Simulation summary

Formula & Symmetry & Method & Electron effective mass m$_e$* at 40° from a [m_e] & m$_e$* along b [m_e] & Electron effective mass at 40° from c* [m_e] \\
\hline
La$_2$O$_2$(O$_2$) & C2/m & r2SCAN & 0.98 & 1.1 & 8.9 \\